DFT results

We ran HSE06+D3(BJ) on the neutral v<sub>Br</sub> defect in monoclinic Ga<sub>2</sub>Te<sub>2</sub>BrI (space group Cm, no. 8) (calculated in a cell of 36 atoms) and found that its theoretical max. energy gap near E<sub>F</sub> is 1.212 eV, its theoretical HOMO-LUMO energy gap ΔE<sub>HL</sub> is 1.212 eV, its net spin magnetisation per cell is 1 μ_B and its max. atomic spin moment m<sub>s</sub> is 0.254 μ_B. We ran HSEsol on cubic Pd<sub>3</sub>Bi<sub>2</sub>S<sub>2</sub> (space group I2<sub>1</sub>3, no. 199) and found that its DOS within ~0.4 eV of E<sub>F</sub> is 0.201 states/eV per atom. When the (010) surface plane of orthorhombic CaScNi<sub>2</sub>Al<sub>4</sub> (space group Amm2, no. 38) (10.0 Å thick film) is calculated with hybrid DFT (HSE06), the DOS within ~0.2 eV of E<sub>F</sub> is 0.433 states/eV per atom. We ran DFT-PBEsol on orthorhombic Ti<sub>3</sub>Ga<sub>5</sub> (space group Pmmm, no. 47) and found that its DOS within ~0.4 eV of E<sub>F</sub> is 0.525 states/eV per atom. We ran rVV10 on a 2D sheet of monoclinic HfSe<sub>3</sub> (space group P2<sub>1</sub>/m, no. 11) (3L) and found that its conduction band minimum below the vacuum level is 5.27 eV. We ran OFR2 on monoclinic Ga<sub>2</sub>SSe<sub>2</sub> (space group Cc, no. 9) and found that its theoretical max. energy gap near E<sub>F</sub> is 1.655 eV and its theoretical HOMO-LUMO energy gap ΔE<sub>HL</sub> is 1.655 eV. When the H<sub>N</sub> defect in monoclinic Hf<sub>2</sub>ZrCN<sub>2</sub> (space group C2/m, no. 12) (sublattice concentration 1/10) is calculated with hybrid DFT (HSE06), the energy of substitution is 3.16 eV. We ran rVV10 on the neutral v<sub>S</sub> defect (site 1 of 8) in trigonal TiSn<sub>3</sub>S<sub>8</sub> (space group P3m1, no. 156) (supercell size: 48 atoms, reference: pure elements) and found that its formation energy E<sub>f</sub> is 2.07 eV. We ran DFT-PBEsol on the Ge<sub>In</sub> defect in tetragonal MgIn<sub>2</sub>Ga<sub>9</sub> (space group P4/mmm, no. 123) (sublattice concentration 1/8) and found that its DOS within ~0.4 eV of E<sub>F</sub> is 0.381 states/eV per atom. We ran DFT (r2SCAN) on Cu substituting for Mg in Mg2AuAg (space group P4/mmm) (1 in 16) and found that its unit-cell edge length a is 4.574 Å, its lattice constant c is 3.336 Å, its mean distance between the dopant and its 8 nearest neighbours is 2.763 Å and its per-atom volume change ΔV/V<sub>0</sub> is -1.410 %. We ran hybrid DFT (HSE06) on neutral interstitial Au in RbK₃Au₂P₂ (space group Pm) (32-atom cell, from the pure elements) (remark: doubtful: it includes the strain energy of another functional's geometry) and found that its formation energy E<sub>f</sub> is 1.74 eV. We ran DFT (r2SCAN) on the P<sub>N</sub> defect in hexagonal Ta<sub>5</sub>MoN<sub>6</sub> (space group P-6, no. 174) (5.56% P doping) and found that its DOS within ~0.4 eV of E<sub>F</sub> is 0.291 states/eV per atom.